Computed values

crystal & space group & functional & hole effective mass (harmonic mean over directions) [m0] \\
\hline
In2PbCl2Br2 & C2/m & r²SCAN+rVV10 & 0.673 \\